{"compound": "Bi₁₄MoO₂₄", "space_group": "P1, no. 1", "method": "G0W0 from r2SCAN (with r2SCAN's spin-orbit coupling added)", "computed G0W0+SOC direct band gap [eV]": 3.87, "computed difference between the direct and fundamental band gaps (G0W0+SOC) [eV]": 0.07}
{"compound": "Sr₆HoSc(BO₃)₆", "space_group": "R-3, no. 148", "method": "r2SCAN meta-GGA", "rigidity modulus [GPa]": 46, "elastic modulus (E) [GPa]": 117}
{"compound": "Ba₄PtTi₃O₁₂", "space_group": "P3m1, no. 156", "method": "r2SCAN meta-GGA", "formation energy per atom [eV/atom]": -3.0}
{"compound": "Al₂GeSe", "space_group": "I-42d, no. 122", "system": "(110) face", "method": "HSE06, as a correction to r2SCAN+rVV10", "ionization energy (HSE06) [eV]": 5.45, "electron affinity χ calculated with HSE06 [eV]": 3.66}